Q: What does HSE06 (relaxed in HSE06) give for a single O2 molecule in an interstitial position in low-density (5.53 g/cm³) amorphous InGaZnO4 (cavity-adjacent position occupied in the 0 charge state by spin-triplet O2, with a 2.28 Å Zn–O bond and the second O uncoordinated by metal) (remark: a learned potential made the glass; not checked against measurements, and a related check on crystals missed; one site in one model)?
A: The Ec − ε(2−/0) is 0.49 eV, the Ec − ε(−/0) is 0.82 eV and the Ec − ε(2−/−) is 0.17 eV.

Task: estimate the HSE06 (relaxed in HSE06) result for O at an interstitial site in amorphous In-Ga-Zn oxide (In:Ga:Zn = 2:1:2 at. ratio) (at a site where it rests at charge 0 as a peroxide ion, with O bonded to Ga at 2.12 Å, In at 2.23 Å, and O bonded to Ga at 1.94 Å, Zn at 1.97 Å) (remark: a learned potential made the glass; not checked against measurements, and a related check on crystals missed; one site in one model; the glass itself moved as HSE06 relaxed it).
Answer: Ec − ε(−/0) 0.29 eV, Ec − ε(2−/−) 1.12 eV, ε(2−/0) − Ev 1.72 eV, acceptor ionization energy (−/0) 2.14 eV and ε(2−/−) − Ev 1.31 eV

Task: estimate the DD-PBE0 result for a peroxo defect of charge +2 arising from hole self-trapping in noncrystalline In-Zn oxide (In:Zn molar ratio 1:1) (average for sites at the top of the valence band) (remark: a learned potential made the glass; not checked against measurements, and a related check on crystals missed).
Answer: Ec − ε(0/2+) 1.45 eV and ε(0/2+) − Ev 1.18 eV

Q: What does r2SCAN+rVV10 give for Na-for-B substitution in a suspended h-BN monolayer (remark: the conduction band edge is a weakly bound state; such values missed their lab check)?
A: The donor ionization energy (0/+) is 5.70 eV, the Ec − ε(−/0) is 2.38 eV and the Ec − ε(2−/−) is 0.13 eV.